Task: estimate the r2SCAN result for interstitial hydrogen atom at a 30° Shockley partial dislocation in Ge [Fd$\bar{3}$m] (Burgers vector 1/6⟨112⟩, line along ⟨110⟩, glide plane (111), core structure: glide set, with its core atoms paired along the line, one defect per 16.1 Å of line).
Answer: distance from H to its nearest atom (at the core, charge -1) 1.56 Å, Löwdin charge of H (at the core, charge -1) -0.08 e, distance of its best site from the core's centre (charge -1) 1.0 Å and excess Voronoi volume of its best site in the clean core (charge -1) 3.9 %

Q: What does DD-PBE0 give for interstitial O$_{2}$ in a-InGaZnO with In:Ga:Zn = 4:1:1 (void-adjacent site, q = 0 geometry: triplet O$_{2}$, d(O–In) = 2.49 Å, no metal bond on the second O) (remark: a learned potential made the glass; not checked against measurements, and a related check on crystals missed; one site in one model)?
A: The transition level below conduction band (0/-2) is 0.95 eV.

Q: What does RPBE//r²SCAN+rVV10 give for the reaction 1/2 H2(g) → H(surface) on initially bare TiN(100), after adsorbing 8.4 H per nm² (0.71 nm² cell) (remark: not checked against measurements; a rebuilt layer, which a real surface needn't reach)?
A: The mean reaction energy (from zero up to this coverage) is 0.12 eV and the mean reaction energy (from 5.6 per nm² up to this coverage) is -0.09 eV.

Task: estimate the rev-vdW-DF2 result for the reaction 2 NH2* → NH3* + NH* on N-terminated ε-TaN(10-11) (remark: this method missed its lab check).
Answer: activation barrier from the separately adsorbed reactants 1.31 eV